PBE run on GeHf2SnSi2N8 [Pm] finished: heat of formation = -0.84 eV per atom